Calculated properties

Task: estimate the HSE06 + SOC result for electron carriers in triclinic MoO$_5$Sr$_2$ (P1, No. 1).
Answer: Seebeck coefficient at 900 K and a carrier concentration of 1e+18 cm⁻³ -817 uV/K, Seebeck coefficient at 900 K and a carrier concentration of 1e+19 cm⁻³ -619 uV/K, Seebeck coefficient at 900 K and a carrier concentration of 1e+20 cm⁻³ -421 uV/K and Seebeck coefficient at 900 K and a carrier concentration of 1e+21 cm⁻³ -225 uV/K

Q: What does r2SCAN + SOC give for electron carriers in tetragonal BKN$_2$Na$_2$ (I4/mmm, No. 139)?
A: The Seebeck coefficient at 900 K and a carrier concentration of 1e+18 cm⁻³ is -534 uV/K, the Seebeck coefficient at 900 K and a carrier concentration of 1e+19 cm⁻³ is -337 uV/K and the Seebeck coefficient at 900 K and a carrier concentration of 1e+20 cm⁻³ is -155 uV/K.

Task: estimate the HSE06 + SOC result for holes in Sb2O2(SO4) (P21212).
Answer: Seebeck coefficient at 900 K and a carrier concentration of 1e+18 cm⁻³ 787 uV/K, Seebeck coefficient at 900 K and a carrier concentration of 1e+19 cm⁻³ 589 uV/K, Seebeck coefficient at 900 K and a carrier concentration of 1e+20 cm⁻³ 390 uV/K and Seebeck coefficient at 900 K and a carrier concentration of 1e+21 cm⁻³ 189 uV/K

Task: estimate the HSE06 + SOC result for hole carriers in triclinic lead orthosilicate (Pb$_2$SiO$_4$) (P$\bar{1}$, No. 2).
Answer: Seebeck coefficient at 900 K and a carrier concentration of 1e+18 cm⁻³ 711 uV/K, Seebeck coefficient at 900 K and a carrier concentration of 1e+19 cm⁻³ 513 uV/K, Seebeck coefficient at 900 K and a carrier concentration of 1e+20 cm⁻³ 315 uV/K and Seebeck coefficient at 900 K and a carrier concentration of 1e+21 cm⁻³ 121 uV/K

Q: What does r2SCAN + SOC give for electron carriers in tetragonal CuFSeSr (P4/nmm, No. 129)?
A: The Seebeck coefficient at 900 K and a carrier concentration of 1e+18 cm⁻³ is -484 uV/K, the Seebeck coefficient at 900 K and a carrier concentration of 1e+19 cm⁻³ is -289 uV/K and the Seebeck coefficient at 900 K and a carrier concentration of 1e+20 cm⁻³ is -121 uV/K.

Task: estimate the HSE06 + SOC result for electron carriers in wurtz-kesterite copper zinc silicon sulfide.
Answer: Seebeck coefficient at 900 K and a carrier concentration of 1e+18 cm⁻³ -596 uV/K, Seebeck coefficient at 900 K and a carrier concentration of 1e+19 cm⁻³ -404 uV/K, Seebeck coefficient at 900 K and a carrier concentration of 1e+20 cm⁻³ -243 uV/K and Seebeck coefficient at 900 K and a carrier concentration of 1e+21 cm⁻³ -115 uV/K

Q: What does r2SCAN + SOC give for free carriers (electrons) in ZnPdTeO6 (P-31c)?
A: The Seebeck coefficient at 900 K and a carrier concentration of 1e+18 cm⁻³ is -805 uV/K, the Seebeck coefficient at 900 K and a carrier concentration of 1e+19 cm⁻³ is -606 uV/K, the Seebeck coefficient at 900 K and a carrier concentration of 1e+20 cm⁻³ is -408 uV/K and the Seebeck coefficient at 900 K and a carrier concentration of 1e+21 cm⁻³ is -213 uV/K.

Task: estimate the r2SCAN + SOC result for holes in YAG (Y3Al5O12) (Ia-3d).
Answer: Seebeck coefficient at 900 K and a carrier concentration of 1e+18 cm⁻³ 829 uV/K, Seebeck coefficient at 900 K and a carrier concentration of 1e+19 cm⁻³ 631 uV/K, Seebeck coefficient at 900 K and a carrier concentration of 1e+20 cm⁻³ 433 uV/K and Seebeck coefficient at 900 K and a carrier concentration of 1e+21 cm⁻³ 238 uV/K